Computed values

When the (01-12) surface of MoAs2Te2 in R3m is calculated with r2SCAN+rVV10 (remark: may be polar), the γ_surf is 0.8 J/m2.